Simulation summary

- tetragonal InGa6AlN8 (space group P-42m), under biaxial strain of -1.2% in the (001) plane: GFN1-xTB (tight binding) volume 13.2 Å³/atom